DFT results

Within WC, PtNi3GeSi3 in Pm (remark: doubtful: it includes the strain energy of another functional's geometry) is found to have a formation energy from the elements of -0.5 eV atom⁻¹.